Simulation summary

the study of a defect (r²SCAN, against HSE06's band edges) predicts that a P substitutional on S in LaScS₃ (#62) has a formation energy of the defect with the Fermi level at mid-gap, under growth conditions that favour it of 1.12 eV.
the study of a defect (r²SCAN+rVV10, against HSE06's band edges) predicts that a vacancy on the Te sublattice in chalcopyrite copper aluminum ditelluride has a formation energy of the defect with the Fermi level at mid-gap, under growth conditions that favour it of 2.60 eV.
the study of a defect (r²SCAN+rVV10, against HSE06's band edges) predicts that an In substitutional on Sn in ThSnI₆ (#11) has a formation energy of the defect with the Fermi level at mid-gap, under growth conditions that favour it of 0.23 eV, a luminescence peak position of 1.31 eV and a classical energy barrier to non-radiative capture at the defect of 0.72 eV.
the study of a defect (r²SCAN, against HSE06's band edges, with one trapped carrier's self-interaction removed) predicts that a P substitutional on S in zinc thioaluminate (#25) has a formation energy of the defect with the Fermi level at mid-gap, under growth conditions that favour it of 0.06 eV.
the study of a defect (r²SCAN+rVV10, against HSE06's band edges) gives interstitial H in CuSe3Br (Pmna) a formation energy of the defect with the Fermi level at mid-gap, under growth conditions that favour it of 1.62 eV and a formation energy of H_i⁺ at the VBM of 1.11 eV.